[DFT-r2SCAN] cubic ZnBe3Se4 (zinc beryllium selenide) (P-43m, no. 215) (remark: no self-trapped carrier was found): hole self-trapping energy = 0.00 eV
[DFT-r2SCAN] monoclinic BiAs3O9 (Cc, no. 9): hole self-trapping energy = 0.61 eV, depth of the self-trapped hole's level = 1.43 eV
[r2SCAN+rVV10] trigonal OsC3O3F2 (P3_1, no. 144): hole self-trapping energy = 0.46 eV, depth of the self-trapped hole's level = 1.23 eV
[r2SCAN+rVV10] K2H(CN) (R3m): hole self-trapping energy = 1.14 eV, depth of the self-trapped hole's level = 4.02 eV
[DFT-r2SCAN] triclinic Li7CuSi4O12 (P1, no. 1): hole self-trapping energy = 1.16 eV, depth of the self-trapped hole's level = 2.35 eV
[DFT-r2SCAN] monoclinic Ca2Ta2O7 (calcium tantalum oxide) (P2_1, no. 4): hole self-trapping energy = 1.02 eV, depth of the self-trapped hole's level = 2.55 eV
[r2SCAN+rVV10] TlY(C2O4)2·4H2O (I41/a): hole self-trapping energy = 1.14 eV, depth of the self-trapped hole's level = 2.74 eV
[r2SCAN+rVV10] orthorhombic Tl2ZnCl4 (thallium zinc chloride) (Pnma, no. 62): hole self-trapping energy = 0.79 eV, depth of the self-trapped hole's level = 2.17 eV
[DFT-r2SCAN] cubic Y2O3: hole self-trapping energy = 0.51 eV, depth of the self-trapped hole's level = 1.51 eV
[DFT-r2SCAN] triclinic Na15CuSi16O16N16 (P1, no. 1): hole self-trapping energy = 1.95 eV, depth of the self-trapped hole's level = 3.18 eV
[DFT-r2SCAN] trigonal Cu2GaAlO4 (copper gallium aluminum oxide) (P-3m1, no. 164) (remark: no self-trapped carrier was found): hole self-trapping energy = 0.00 eV
[DFT-r2SCAN] trigonal CsNO2 (P3_121, no. 152): hole self-trapping energy = 1.60 eV, depth of the self-trapped hole's level = 3.14 eV
[DFT-r2SCAN] tetragonal Ca4CdO5 (calcium cadmium oxide) (I4/m, no. 87): hole self-trapping energy = 0.33 eV, depth of the self-trapped hole's level = 0.91 eV
[DFT-r2SCAN] BaSi3O7 (P21): hole self-trapping energy = 1.16 eV, depth of the self-trapped hole's level = 2.70 eV
[r2SCAN+rVV10] cubic perovskite RbMgCl3: hole self-trapping energy = 0.74 eV, depth of the self-trapped hole's level = 2.55 eV
[r2SCAN+rVV10] Bi2Mg6O9 (P-3): hole self-trapping energy = 0.58 eV, depth of the self-trapped hole's level = 1.48 eV
[DFT-r2SCAN] KInNb2B4O12 (Pc): hole self-trapping energy = 1.23 eV, depth of the self-trapped hole's level = 2.50 eV
[DFT-r2SCAN] monoclinic NaCu3Hf2O6 (sodium copper hafnium oxide) (C2/m, no. 12) (remark: no self-trapped carrier was found): hole self-trapping energy = 0.00 eV
[DFT-r2SCAN] CaO (P63/mmc): hole self-trapping energy = 0.37 eV, depth of the self-trapped hole's level = 1.20 eV
[DFT-r2SCAN] rhombohedral Ca8Ga12O25(O2) (R3m, no. 160): hole self-trapping energy = 1.53 eV, depth of the self-trapped hole's level = 3.07 eV, depth of the level of a hole self-trapped on O = 3.07 eV
[r2SCAN+rVV10] monoclinic LuHfO3Br (P2_1/c, no. 14): hole self-trapping energy = 0.44 eV, depth of the self-trapped hole's level = 1.48 eV
[DFT-r2SCAN] tetragonal Ba3SiO5 (I4/mcm, no. 140): hole self-trapping energy = 0.51 eV, depth of the self-trapped hole's level = 1.25 eV
[DFT-r2SCAN] monoclinic (NH4)3Zn5In2F15 (C2, no. 5): hole self-trapping energy = 1.37 eV, depth of the self-trapped hole's level = 2.96 eV
[DFT-r2SCAN] triclinic BaMoO2F4 (P1, no. 1): hole self-trapping energy = 1.22 eV, depth of the self-trapped hole's level = 3.06 eV
[r2SCAN+rVV10] monoclinic NaCaHO (Cm, no. 8): hole self-trapping energy = 0.81 eV, depth of the self-trapped hole's level = 1.86 eV
[DFT-r2SCAN] Ca4Ga6O12(O2) (Cmc21): hole self-trapping energy = 1.61 eV, depth of the self-trapped hole's level = 3.12 eV, depth of the level of a hole self-trapped on O = 3.12 eV
[DFT-r2SCAN] trigonal SrAs2O6 (P-31m, no. 162): hole self-trapping energy = 0.90 eV, depth of the self-trapped hole's level = 2.24 eV
[DFT-r2SCAN] monoclinic BiMgZnO2(AsO4) (P2_1/m, no. 11): hole self-trapping energy = 0.46 eV, depth of the self-trapped hole's level = 1.05 eV
[DFT-r2SCAN] monoclinic NaAlO2 (sodium aluminum oxide) (Cm, no. 8): hole self-trapping energy = 1.09 eV, depth of the self-trapped hole's level = 2.34 eV
[DFT-r2SCAN] tetragonal ZnBeSiO4 (I-4, no. 82): hole self-trapping energy = 0.87 eV, depth of the self-trapped hole's level = 2.31 eV
[DFT-r2SCAN] BaTa2O6 (Fm-3m): hole self-trapping energy = 0.45 eV, depth of the self-trapped hole's level = 1.45 eV
[r2SCAN+rVV10] beta-SO3 (P2_1/c, no. 14): hole self-trapping energy = 1.14 eV, depth of the self-trapped hole's level = 2.85 eV